Simulation summary

Calculations on an O atom (bonded to 1 In, 1 Ga and 2 Zn; 3.75 Å from the defect) at interstitial H (charge -1; as H on metal; nearest metals Ga at 1.6 Å, Ga at 1.9 Å, Zn at 3.1 Å, In at 3.1 Å and Ga at 3.4 Å) in amorphous mixed oxide of indium, gallium and zinc in the atomic proportions 2:1:2 with DFT (r2SCAN) (remark: not checked against measurements; a learned potential made the glass; usually not the lowest form at this charge; includes a lasting rearrangement of the glass; without the cell's charged background, about 0.2 eV higher per unit of positive charge; with the core hole its sign may differ) yield an initial-state ΔBE(O 1s) vs. the O mean in the defect-free film of 0.12 eV and an O 1s binding energy shift without final-state effects, relative to the same atom in the absence of the defect of -0.20 eV.

With DFT (r2SCAN), we obtain for an O atom (bonded to 2 In, 1 Ga and 1 Zn; 2.46 Å from the defect) at interstitial H (charge +1; as a hydroxyl; nearest metals Zn at 2.4 Å, In at 2.7 Å, In at 2.8 Å, Zn at 2.9 Å and Ga at 3.2 Å) in amorphous mixed oxide of indium, gallium and zinc in the atomic proportions 1:4:1 (remark: not checked against measurements; a learned potential made the glass; without the cell's charged background, about 0.2 eV higher per unit of positive charge; with the core hole its sign may differ) an initial-state ΔBE(O 1s) vs. the O mean in the defect-free film of 0.28 eV and an O 1s binding energy shift without final-state effects, relative to the same atom in the absence of the defect of 0.17 eV.

Calculations on an O atom (bonded to 2 In and 1 Ga; 3.48 Å from the defect) at an O vacancy with one H 3.4 Å away (charge -1; as H on metal; the missing O was bonded to 3 In and 1 Ga; the metals nearest to the vacant site are Ga at 1.5 Å, Zn at 1.9 Å, Ga at 2.2 Å, Zn at 3.2 Å and Ga at 3.3 Å) in InGaZnO4 in the amorphous state with DFT (r2SCAN) (remark: not checked against measurements; a learned potential made the glass; metals trap two of the electrons, and in HSE06 such forms are almost never as stable as charge +1; without the cell's charged background, about 0.2 eV higher per unit of positive charge; with the core hole its sign may differ) yield an initial-state ΔBE(O 1s) vs. the O mean in the defect-free film of -0.28 eV and an O 1s binding energy shift without final-state effects, relative to the same atom in the absence of the defect of -0.13 eV.

Calculations on an O atom (bonded to 1 In and 2 Zn; 3.20 Å from the defect) at an O vacancy with one H 3.7 Å away (charge -1; as H on metal; the missing O was bonded to 2 In and 2 Zn; the metals nearest to the vacant site are Zn at 1.8 Å, In at 2.0 Å, Zn at 2.3 Å, In at 2.7 Å and In at 3.4 Å) in amorphous mixed oxide of indium, gallium and zinc in the atomic proportions 5:1:6 with DFT (r2SCAN) (remark: not checked against measurements; a learned potential made the glass; it may ionize in a larger cell; metals trap two of the electrons, and in HSE06 such forms are almost never as stable as charge +1; without the cell's charged background, about 0.2 eV higher per unit of positive charge; with the core hole its sign may differ) yield an initial-state ΔBE(O 1s) vs. the O mean in the defect-free film of 0.30 eV and an O 1s binding energy shift without final-state effects, relative to the same atom in the absence of the defect of 0.02 eV.

With DFT (r2SCAN), we obtain for an O atom (bonded to 1 In and 3 Zn; 3.99 Å from the defect) at an O vacancy holding two H (charge +2; as one H on metal and a hydroxyl; the missing O was bonded to 2 In and 2 Zn; nearest metals In at 2.1 Å, Zn at 2.1 Å, Zn at 2.4 Å, In at 2.8 Å and Zn at 3.0 Å) in In-Zn-O in the amorphous phase (In:Zn at. ratio 1:2) (remark: not checked against measurements; a learned potential made the glass; without the cell's charged background, about 0.2 eV higher per unit of positive charge; with the core hole its sign may differ) an initial-state ΔBE(O 1s) vs. the O mean in the defect-free film of -0.57 eV and an O 1s binding energy shift without final-state effects, relative to the same atom in the absence of the defect of 0.08 eV.

Calculations on an O atom (bonded to 1 In and 3 Zn; 2.62 Å from the defect) at an O vacancy holding two H (charge +2; as one H on metal and a hydroxyl; the missing O was bonded to 3 In and 1 Zn; nearest metals In at 2.1 Å, In at 2.1 Å, Zn at 2.5 Å, In at 2.6 Å and Zn at 3.2 Å) in amorphous mixed oxide of indium, gallium and zinc in the atomic proportions 2:1:3 with DFT (r2SCAN) (remark: not checked against measurements; a learned potential made the glass; without the cell's charged background, about 0.2 eV higher per unit of positive charge; with the core hole its sign may differ) yield an initial-state ΔBE(O 1s) vs. the O mean in the defect-free film of 0.93 eV and an O 1s binding energy shift without final-state effects, relative to the same atom in the absence of the defect of 0.46 eV.

Calculations on an O atom (bonded to 4 In; to 3 In without the defect; 3.57 Å from the defect) at interstitial H (charge -1; as a hydroxyl; nearest metals Ga at 2.3 Å, In at 2.5 Å, In at 2.5 Å, In at 2.8 Å and Ga at 3.1 Å) in In-Ga-O in the amorphous phase (In:Ga at. ratio 1:2) with DFT (r2SCAN) (remark: not checked against measurements; a learned potential made the glass; metals trap two of the electrons, and in HSE06 such forms are almost never as stable as charge +1; includes a lasting rearrangement of the glass; without the cell's charged background, about 0.2 eV higher per unit of positive charge; with the core hole its sign may differ) yield an initial-state ΔBE(O 1s) vs. the O mean in the defect-free film of -0.07 eV and an O 1s binding energy shift without final-state effects, relative to the same atom in the absence of the defect of 0.25 eV.

With DFT (r2SCAN), we obtain for an O atom (bonded to 1 In, 2 Ga and 1 Zn; 2.47 Å from the defect) at an O vacancy holding two H (charge +2; as one H on metal and a hydroxyl; the missing O was bonded to 1 In and 2 Ga; nearest metals Ga at 1.8 Å, In at 2.2 Å, Ga at 2.5 Å, Ga at 3.4 Å and Ga at 3.8 Å) in amorphous mixed oxide of indium, gallium and zinc in the atomic proportions 2:3:1 (remark: not checked against measurements; a learned potential made the glass; without the cell's charged background, about 0.2 eV higher per unit of positive charge; with the core hole its sign may differ) an initial-state ΔBE(O 1s) vs. the O mean in the defect-free film of 1.41 eV and an O 1s binding energy shift without final-state effects, relative to the same atom in the absence of the defect of 0.33 eV.

Calculations on an O atom (bonded to 1 Ga and 2 Zn; 2.83 Å from the defect) at an O vacancy (charge 0; the missing O was bonded to 2 Ga and 1 Zn; nearest metals Zn at 1.5 Å, Ga at 1.9 Å, Ga at 2.4 Å, Ga at 2.9 Å and Zn at 3.2 Å) in Ga-Zn-O in the amorphous phase (Ga:Zn at. ratio 1:2) with DFT (r2SCAN) (remark: not checked against measurements; a learned potential made the glass; includes a lasting rearrangement of the glass; with the core hole its sign may differ) yield an initial-state ΔBE(O 1s) vs. the O mean in the defect-free film of -0.34 eV and an O 1s binding energy shift without final-state effects, relative to the same atom in the absence of the defect of -0.16 eV.

Calculations on an O atom (bonded to 4 Zn; 3.09 Å from the defect) at interstitial H (charge +1; as a hydroxyl; nearest metals Zn at 2.4 Å, Zn at 2.4 Å, Zn at 2.5 Å, Ga at 2.6 Å and Zn at 2.6 Å) in amorphous In-Ga-Zn oxide (In:Ga:Zn = 1:3:6) with DFT (r2SCAN) (remark: not checked against measurements; a learned potential made the glass; without the cell's charged background, about 0.2 eV higher per unit of positive charge; with the core hole its sign may differ) yield an initial-state ΔBE(O 1s) vs. the O mean in the defect-free film of -0.20 eV and an O 1s binding energy shift without final-state effects, relative to the same atom in the absence of the defect of -0.04 eV.

Calculations on an O atom (bonded to 1 Ga and 3 Zn; 3.28 Å from the defect) at an O vacancy (charge +2; the missing O was bonded to 1 Ga and 3 Zn; nearest metals Ga at 2.1 Å, Zn at 2.2 Å, Zn at 2.3 Å, Zn at 2.4 Å and Zn at 3.7 Å) in Ga-Zn-O in the amorphous phase (Ga:Zn at. ratio 1:1) with DFT (r2SCAN) (remark: not checked against measurements; a learned potential made the glass; without the cell's charged background, about 0.2 eV higher per unit of positive charge; with the core hole its sign may differ) yield an initial-state ΔBE(O 1s) vs. the O mean in the defect-free film of 0.41 eV and an O 1s binding energy shift without final-state effects, relative to the same atom in the absence of the defect of 0.35 eV.

With DFT (r2SCAN), we obtain for an O atom (bonded to 2 In and 2 Zn; 3.95 Å from the defect) at an O vacancy holding one H (charge -1; as H on metal; the missing O was bonded to 3 In and 1 Zn; nearest metals In at 1.8 Å, In at 2.3 Å, Zn at 2.7 Å, In at 3.7 Å and In at 3.8 Å) in In-Zn-O in the amorphous phase (In:Zn at. ratio 2:1) (remark: not checked against measurements; a learned potential made the glass; it may ionize in a larger cell; metals trap two of the electrons, and in HSE06 such forms are almost never as stable as charge +1; without the cell's charged background, about 0.2 eV higher per unit of positive charge; with the core hole its sign may differ) an initial-state ΔBE(O 1s) vs. the O mean in the defect-free film of 0.20 eV and an O 1s binding energy shift without final-state effects, relative to the same atom in the absence of the defect of -0.27 eV.

With DFT (r2SCAN), we obtain for an O atom (neighbours Ga at 1.96 Å (which has 4 O), Ga at 2.00 Å (4 O), In at 2.15 Å (5 O), In at 2.23 Å (6 O); 2.98 Å from the defect) at an O vacancy (charge +2; the missing O was bonded to 1 In and 2 Ga; nearest metals In at 2.2 Å, Ga at 2.4 Å, Ga at 2.8 Å, In at 2.9 Å and In at 3.4 Å) in amorphous In-Ga oxide (In:Ga = 1:1) (remark: not checked against measurements; a learned potential made the glass; includes a lasting rearrangement of the glass; without the cell's charged background, about 0.2 eV higher per unit of positive charge; with the core hole its sign may differ) an initial-state ΔBE(O 1s) vs. the O mean in the defect-free film of 1.24 eV and an O 1s binding energy shift without final-state effects, relative to the same atom in the absence of the defect of 0.96 eV.

With DFT (r2SCAN), we obtain for an O atom (bonded to 2 Ga and 1 Zn; 3.09 Å from the defect) at interstitial H (charge -1; as H on metal; nearest metals Ga at 1.6 Å, Ga at 2.7 Å, Ga at 3.2 Å, Ga at 3.2 Å and Zn at 3.4 Å) in Ga-Zn-O in the amorphous phase (Ga:Zn at. ratio 5:1) (remark: not checked against measurements; a learned potential made the glass; usually not the lowest form at this charge; includes a lasting rearrangement of the glass; without the cell's charged background, about 0.2 eV higher per unit of positive charge; with the core hole its sign may differ) an initial-state ΔBE(O 1s) vs. the O mean in the defect-free film of 0.09 eV and an O 1s binding energy shift without final-state effects, relative to the same atom in the absence of the defect of -0.21 eV.

Calculations on an O atom (bonded to 3 Ga; 3.16 Å from the defect) at interstitial H (charge +1; as a hydroxyl; nearest metals Ga at 2.5 Å, Ga at 2.5 Å, Ga at 2.6 Å, Ga at 2.8 Å and Ga at 2.8 Å) in amorphous Ga2O3 with DFT (r2SCAN) (remark: not checked against measurements; a learned potential made the glass; without the cell's charged background, about 0.2 eV higher per unit of positive charge; with the core hole its sign may differ) yield an initial-state ΔBE(O 1s) vs. the O mean in the defect-free film of 0.23 eV and an O 1s binding energy shift without final-state effects, relative to the same atom in the absence of the defect of -0.02 eV.

Calculations on an O atom (neighbours Zn at 1.91 Å (which has 4 O), In at 2.00 Å (4 O), In at 2.02 Å (5 O)) in amorphous In-Ga-Zn oxide (In:Ga:Zn = 5:1:3) (defect-free, quenched sample 5) with DFT (r2SCAN) (remark: not checked against measurements; a learned potential made the glass) yield an initial-state ΔBE(O 1s) vs. the O mean in the defect-free film of -0.38 eV.